- rhombohedral Al5 As4 P1 in R3m, (11-20) facet, slab thickness = 8.0 Å: HSE03 calculated direct gap E_g,dir 1.970 eV